DFT results

* cubic K2BiIO6 (Fm-3m, cubic): DFT-PBEsol longitudinal sound velocity vl (polycrystalline) 5.820 km/s, vt (polycrystal) 3.238 km/s, θD from elastic constants 438.4 K